| Formula | Space group | System | Theory | Remark | Result |
|---|---|---|---|---|---|
| NiSi | Pnma, No. 62 | MnP prototype, lattice parameters b < a < c, [100] compression with the remaining stresses relaxed to zero | r2SCAN | - | strain perpendicular to both the compression axis and [010] at 12% axial shortening 1.8 %; strain perpendicular to both the compression axis and [010] at 12.5% axial shortening 2.8 %; strain perpendicular to both the compression axis and [010] at 12.8% axial shortening 4.0 %; strain perpendicular to both the compression axis and [010] at 13% axial shortening 7.5 %; strain perpendicular to both the compression axis and [010] at 14% axial shortening 9.2 % |
| TaN | P-6m2, No. 187 | WC structure, uniaxial tensile stress along [0001] superimposed on a constant 4 GPa hydrostatic pressure, stress and strain measured from the pressurized state | r2SCAN | past the first instability in r2SCAN | transverse strain perpendicular to the loading direction and to [2-1-10] at 17.5% tensile strain -1.8 %; transverse strain perpendicular to the loading direction and to [2-1-10] at 20% tensile strain -1.9 %; transverse strain perpendicular to the loading direction and to [2-1-10] at 22.5% tensile strain -2.0 %; transverse strain perpendicular to the loading direction and to [2-1-10] at 25% tensile strain -2.1 %; transverse strain perpendicular to the loading direction and to [2-1-10] at 27.5% tensile strain -2.1 %; transverse strain perpendicular to the loading direction and to [2-1-10] at 30% tensile strain -2.1 % |
| LiTaO<sub>3</sub> | R3c, No. 161 | LiNbO<sub>3</sub> prototype, [2-1-10] compression, all other stresses zero | r2SCAN | - | lateral strain ε<sub>lat</sub> parallel to [01-10] at 12% axial shortening 3.6 %; lateral strain ε<sub>lat</sub> parallel to [01-10] at 14% axial shortening 4.7 %; lateral strain ε<sub>lat</sub> parallel to [01-10] at 15.4% axial shortening 5.9 %; lateral strain ε<sub>lat</sub> parallel to [01-10] at 16% axial shortening 6.4 %; lateral strain ε<sub>lat</sub> parallel to [01-10] at 17% axial shortening 7.3 %; lateral strain ε<sub>lat</sub> parallel to [01-10] at 18% axial shortening 8.6 % |
| GaN | P63mc | wurtzite structure, in compression along [10-10], other stresses relaxed | r2SCAN | - | lateral strain ε<sub>lat</sub> parallel to [-12-10] at 0.8% axial shortening 0.3 %; lateral strain ε<sub>lat</sub> parallel to [-12-10] at 2% axial shortening 0.7 %; lateral strain ε<sub>lat</sub> parallel to [-12-10] at 4% axial shortening 1.5 %; lateral strain ε<sub>lat</sub> parallel to [-12-10] at 6% axial shortening 2.4 %; lateral strain ε<sub>lat</sub> parallel to [-12-10] at 8% axial shortening 3.4 %; lateral strain ε<sub>lat</sub> parallel to [-12-10] at 10% axial shortening 4.5 % |
| Ru | P6<sub>3</sub>/mmc, No. 194 | relaxed [2-1-10] tensile loading at a fixed hydrostatic pressure of −2 GPa, stress and strain measured from equilibrium at that pressure | r2SCAN | - | transverse strain along [0001] at 13.8% tensile strain -3.3 %; transverse strain along [0001] at 15% tensile strain -3.7 % |
| Si | Fd-3m | ordered alloy with In on 1 of 16 Si sites, neutral Si15In cell of symmetry F-43m, in tension along [111], other stresses relaxed | r2SCAN | - | transverse strain perpendicular to the loading direction and to [1-10] at 15% tensile strain -2.2 %; transverse strain perpendicular to the loading direction and to [1-10] at 17.5% tensile strain -2.5 %; transverse strain perpendicular to the loading direction and to [1-10] at 18.8% tensile strain -2.7 %; transverse strain perpendicular to the loading direction and to [1-10] at 20% tensile strain -3.1 % |
| W | Im-3m, No. 229 | under uniaxial tension along [111], all other stress components relaxed | r2SCAN | - | transverse strain along [1-10] at 1% tensile strain -0.3 %; transverse strain along [1-10] at 2.5% tensile strain -0.7 %; transverse strain along [1-10] at 5% tensile strain -1.4 %; transverse strain along [1-10] at 7.5% tensile strain -2.1 %; transverse strain along [1-10] at 10% tensile strain -2.8 %; transverse strain along [1-10] at 12.5% tensile strain -3.4 % |
| PtAl<sub>2</sub> | Fm-3m, No. 225 | fluorite structure, uniaxial tension along [111], all other stress components relaxed | r2SCAN | - | transverse strain along [1-10] at 1% tensile strain -0.3 %; transverse strain along [1-10] at 2.5% tensile strain -0.9 %; transverse strain along [1-10] at 5% tensile strain -1.7 %; transverse strain along [1-10] at 7.5% tensile strain -2.5 %; transverse strain along [1-10] at 10% tensile strain -3.4 %; transverse strain along [1-10] at 12.5% tensile strain -4.3 % |
| AlN | P6<sub>3</sub>mc, No. 186 | periodically ordered alloy containing 1 Ga_Al per 2 Al lattice sites, hexagonal wurtzite, P3m1-symmetric AlGaN<sub>2</sub> cell with no net charge, containing pure Ga (0001) atomic layers, stretched along [0001], free of lateral and shear stress | r2SCAN | - | transverse strain along [2-1-10] at 15% tensile strain -1.2 %; transverse strain along [2-1-10] at 16.2% tensile strain -1.1 %; transverse strain along [2-1-10] at 17.5% tensile strain -1.0 % |
| WSi<sub>2</sub> | I4/mmm, No. 139 | C11b structure, uniaxial compression along [001], all other stress components relaxed | r2SCAN | past the first instability in r2SCAN | strain perpendicular to both the compression axis and [100] at 30% axial shortening 10.9 % |
| Mo | Im-3m, No. 229 | under uniaxial tension along [110], all other stress components relaxed | r2SCAN | past the first instability in r2SCAN | transverse strain along [001] at 22.5% tensile strain -3.0 %; transverse strain along [001] at 25% tensile strain -3.2 %; transverse strain along [001] at 27.5% tensile strain -3.4 %; transverse strain along [001] at 30% tensile strain -3.8 %; transverse strain along [001] at 32.5% tensile strain -4.1 %; transverse strain along [001] at 35% tensile strain -4.4 % |
| TiSi<sub>2</sub> | Fddd, No. 70 | C54 structure, axes b < a < c, in compression along [010], other stresses relaxed | r2SCAN | past the first instability in r2SCAN | strain perpendicular to both the compression axis and [100] at 14% axial shortening 3.7 %; strain perpendicular to both the compression axis and [100] at 14.6% axial shortening 4.2 %; strain perpendicular to both the compression axis and [100] at 15.3% axial shortening 4.6 %; strain perpendicular to both the compression axis and [100] at 15.6% axial shortening 4.9 %; strain perpendicular to both the compression axis and [100] at 16% axial shortening 5.4 % |
| NiAl | Pm-3m | in tension along [100], other stresses relaxed | r2SCAN | past the first instability in r2SCAN | transverse strain along [010] at 55% tensile strain -11.4 %; transverse strain along [010] at 57.5% tensile strain -11.5 %; transverse strain along [010] at 60% tensile strain -11.5 %; transverse strain along [010] at 62.5% tensile strain -11.6 %; transverse strain along [010] at 65% tensile strain -11.7 %; transverse strain along [010] at 67.5% tensile strain -11.8 % |
| CoSi<sub>2</sub> | Fm-3m, No. 225 | fluorite lattice, [100] tensile loading under constant 8 GPa hydrostatic confinement, all other strains free to relax, stress and strain as increments from the hydrostatic preload | r2SCAN | run without spin, though a magnetic state lies lower at the highest stress; past the first instability in r2SCAN | transverse strain along [010] at 45% tensile strain -9.8 %; transverse strain along [010] at 47.5% tensile strain -10.0 %; transverse strain along [010] at 50% tensile strain -10.2 %; transverse strain along [010] at 52.5% tensile strain -10.4 %; transverse strain along [010] at 55% tensile strain -10.6 %; transverse strain along [010] at 57.5% tensile strain -10.8 % |
| C | P6<sub>3</sub>/mmc, No. 194 | graphite-like structure, [0001] tensile loading, zero lateral and shear stresses | r2SCAN+rVV10 | - | transverse strain along [2-1-10] at 15% tensile strain 0.0 %; transverse strain along [2-1-10] at 17.5% tensile strain 0.0 %; transverse strain along [2-1-10] at 20% tensile strain 0.0 %; transverse strain along [2-1-10] at 22.5% tensile strain 0.0 % |
| Nb | Im-3m, No. 229 | under uniaxial tension along [100], all other stress components relaxed | r2SCAN | past the first instability in r2SCAN | transverse strain perpendicular to the loading direction and to [010] at 7.5% tensile strain -2.3 %; transverse strain perpendicular to the loading direction and to [010] at 10% tensile strain -3.0 %; transverse strain perpendicular to the loading direction and to [010] at 12.5% tensile strain -3.6 %; transverse strain perpendicular to the loading direction and to [010] at 15% tensile strain -4.3 %; transverse strain perpendicular to the loading direction and to [010] at 17.5% tensile strain -5.0 %; transverse strain perpendicular to the loading direction and to [010] at 18.8% tensile strain -5.5 % |